Within RPBE + defect scattering theory, N at a vacancy of W near W on Si's site in pentatungsten trisilicide (space group I4/mcm) (replacing one 8h Si atom) (remark: not checked against measurements; spin-orbit coupling would change it) is found to have an average residual resistivity per at.% over crystal directions, dilute limit of 89.6 μΩ cm per at.%.